TaCr₂InB₄ (space group Pmmm)
functional: DFT-HSE06
V/N: 10.0 A^3/atom